Crystal & Method & Remark & Binding energy (positive if they attract) (between neutral defects) [eV] \\
\hline
Sn_W–V_S complex in free-standing monolayer 2H-WS2 & HSE06 & not checked against measurements & 1.27 \\